## the first transition state in the aqueous cleavage of the In-As bond of In(OH)2(H2O)-AsH2 (a cluster model of InAs) by water, 4 further explicit waters, in pure water, hydrolysis; at this point: H transfer
B3LYP-D4/C-PCM results
indium–arsenic separation along the bond to the leaving group: 2.599 Å
absolute value of the imaginary frequency: 924 cm^-1